Calculated properties

Task: estimate the rev-vdW-DF2 result for SnMoS2Se2 (P3m1).
Answer: energy of formation -0.4 eV per atom